Calculated properties

Task: estimate the ωB97M-V/SMD//B3LYP-D4 result for the aqueous Si(CH3)(NH2)2-NHSiH3 + H2F3⁻ reaction (Si–N cleavage, SiCN cluster model) (3 additional explicit H₂O, etchant at 1 mol L⁻¹, alternative pathway (associative) rather than the lowest found) (remark: this method missed its lab check; rough, as a constrained structure stands in for a saddle; ωB97M-V's Si-N barriers are far below those from measured etch rates).
Answer: Gibbs energy barrier at 25 °C (largest rise from the reactants or any minimum reached first) 43.2 kJ/mol

Q: What does r2SCAN give for an O atom (bonded to 1 Ga and 2 Zn; 2.45 Å from the defect) at an O vacancy with one H 2.0 Å away (charge -1; as H on metal; the missing O was bonded to 2 Ga and 2 Zn; the metals nearest to the vacant site are Ga at 1.5 Å, Zn at 1.6 Å, Ga at 2.0 Å, Zn at 2.7 Å and Zn at 2.8 Å) in amorphous Ga-Zn-O with Ga:Zn = 2:1 (remark: such values missed their lab check; a learned potential made the glass; metals trap two of the electrons)?
A: The quadrupole coupling C_Q of ¹⁷O is 3.58 MHz and the field-gradient asymmetry η is 0.52.

Task: estimate the HSE06 result for interstitial H near the interface of Si3N4 on Si(111) (3.1 Å into the amorphous Si3N4 from interface 2, bonded to 2 Si at charge +1, bonded to 1 Si at charge -1) (remark: one site in one model).
Answer: net spin moment (charge state +1) 0.00 μB, length of the H atom's shortest bond, to Si (charge state +1) 1.608 Å and intrinsic atomic orbital (IAO) charge of the H atom (charge state +1) -0.11 e

Q: What does TASK give for a single O vacancy near where Al2O3 meets the Ga-terminated (001) face of GaAs (5.9 Å into the amorphous Al2O3 from interface 2, the lower cation-terminated (001) face of GaAs against Al2O3, at a site bonded to 3 Al) (remark: one site in one model; a metastable level in HSE06; the same calculation in HSE06 missed its lab check)?
A: The transition level above valence band of GaAs (+1/0) is 0.57 eV.

Q: What does harmonic transition-state theory on r²SCAN+rVV10//rev-vdW-DF2 give for the reaction Al(C2H5)2(dmap)* → Al(C2H5)2* + dmap* on Al/Cu-terminated η2-CuAl(001) (axes b < c < a) (dmap: 1-dimethylamino-2-propoxide) (remark: the same calculation in rev-vdW-DF2 missed its lab check on barriers; no saddle was found on the path)?
A: The log10 of the forward rate constant in s⁻¹ (200 °C) is 3.9, the log10 of the forward rate constant in s⁻¹ (300 °C) is 5.9, the log10 of the forward rate constant in s⁻¹ (400 °C) is 7.2, the log10 of the backward rate constant in s⁻¹ (300 °C, per site at unit coverages) is 9.7 and the log10 of the reaction probability per collision from the gas (300 °C) is 0.0.

Q: What does r²SCAN-D4/SMD//B3LYP-D4 with no outer waters give for the aqueous conversion of [Sn(C3H2O4)2(H2O)2] (octahedral, singlet, ligand bound by 4 carboxyl O) to [Sn(C3H2O4)(C3H3O4)(OH)(H2O)2] (octahedral, singlet, ligand bound by 3 carboxyl O, protonated at carboxyl O) (balanced by liquid water; ligand, in any protonation state: malonate) (remark: not checked against measurements)?
A: The standard Gibbs energy change at 25 °C is 9.7 kJ/mol.

Q: What does r2SCAN give for Cl_i defect in amorphous In-Ga-Zn oxide, cation ratio In:Ga:Zn = 2:1:1 (average over sites) (remark: a learned potential made the glass; not checked against measurements; a lower hop is often missed; one hop doesn't show how mobile it is; the sites that gave a value needn't be typical)?
A: The lowest single-hop barrier (charge -1, Cl moves to another place) is 1.59 eV.

Task: estimate the r²SCAN+rVV10 result for the reaction Sn-O-H* + SiCl4 → Sn-O-SiCl3* + HCl (next cycle's ligand exchange; following O-H* + SnCl4 → O-SnCl3* + HCl and then O-SnCl3* + H2O → O-SnCl2(OH)* + HCl and then O-SnCl2(OH)* + H2O → O-SnCl(OH)2* + HCl and then O-SnCl(OH)2* + H2O → O-Sn(OH)3* + HCl; the grafted Sn is bonded to one O and one OH of the surface) on hydroxylated α-cristobalite SiO2(101) (single silanols, 4.9 OH/nm²) (cell area 1.63 nm²) (remark: the starting surface has a lower form).
Answer: highest occupied level of the slab (before the step, relative to vacuum) -7.86 eV, lowest unoccupied level of the slab (before the step, relative to vacuum) -2.91 eV and change in the cell's outward dipole (at the transition state, from the surface before the step) -0.34 e Å

Task: estimate the r2SCAN result for zb-ZnO:Li,Al with Li on 16.7% and Al on 16.7% of cation sites (unstressed, disorder represented by a single Zn32Li8Al8O48 quasirandom cell) (remark: not checked against measurements).
Answer: lattice constant a 4.480 Å

Q: What does r²SCAN on HSE06 geometries give for a substitutional P impurity at the Si site complexed with a substitutional B impurity at the Si site (P_Si–B_Si) in disilicon dinitride oxide (space group Cmc2_1, No. 36) (charge -1, spin 1/2, about C1 symmetry, nucleus: O with 1 Si at 1.63 Å and 1 P at 1.65 Å, 1.65 Å from the atom with the most spin) (remark: this charge is never the stable one)?
A: The quadrupole coupling eQVzz/h of ¹⁷O is -6.95 MHz and the net spin on the atom (in its Voronoi cell) is 0.108 electrons.

Q: What does LAK on r²SCAN geometries give for an In atom (with a share of the trapped electrons; neighbours O at 2.23, 2.24, 2.25, 2.25 and 2.46 Å; nearest metal Ga at 2.57 Å; 3.62 Å from the defect) at interstitial H (charge -1; as a hydroxyl; nearest metals Ga at 2.3 Å, Zn at 2.4 Å, Zn at 2.7 Å, In at 2.8 Å and Ga at 2.8 Å) in amorphous InGaZnO_x (In/Ga/Zn molar ratio 1/3/2) (remark: such values missed their lab check, which had only other elements; a learned potential made the glass; metals trap two of the electrons, and in HSE06 such forms are almost never as stable as charge +1; includes a lasting rearrangement of the glass)?
A: The quadrupole coupling C_Q of ¹¹⁵In is -348 MHz and the field-gradient asymmetry η is 0.76.

Task: estimate the ωB97M-V/SMD//B3LYP-D4 result for the first intermediate in the aqueous cleavage of the Si-Si bond of Si(OH)3-Si(OH)3 (a cluster model of silicon) by OH⁻ (3 further explicit waters, etchant at 1 mol/L, associative path; at this point: adduct).
Answer: Si-Si Wiberg bond order (bond to the leaving group) 0.78, intrinsic atomic orbital charge on the central Si 1.42 e and intrinsic atomic orbital charge on the leaving Si 1.41 e